We ran r2SCAN+rVV10 on the etch step (*Si)(*SiH)2SiH + Br2(g) → (*Si)(*SiH)2SiBr + HBr(g) (Br2 replacing H) on Si(110):H (1 H per top Si) (1.25 nm² cell) and found that its product Si-Br bond length (new bond) is 2.26 Å.